Simulation summary

formula & functional & remark & hopping diffusion barrier in the easiest direction [eV] \\
\hline
one Pt adatom on the Au(111) surface biaxially compressed by 3% & PBEsol & not checked against measurements & 0.087 \\
lone B ad-atom on Pt(100) & PBEsol & the same calculation in r2SCAN+rVV10 missed its lab check on barriers; the saddle lies beneath the surface & 1.573 \\